First-principles data

IrNiSi (P4/nmm) by HSE06 → theoretical E_gap 0.0 eV